Compound  Symmetry  Case  Functional  Remark  Lowest principal value of the elastic dipole tensor for q = +2, EF = E_VBM (positive = expansive) [eV]  Middle of the three eigenvalues of the elastic dipole P, charge state q = +2, Fermi level pinned at the VBM, P > 0 for expansion [eV]  Largest principal value of the elastic dipole tensor in charge state +2 with the Fermi level at the VBM (positive for lattice expansion) [eV]
4H-SiC  P63mc, #186  vanadium incorporated on the Si sublattice neighboring F incorporated on the C sublattice, lowest formation energy configuration for each q  hybrid DFT (HSE06)  not checked against measurements  4.6  15.1  15.5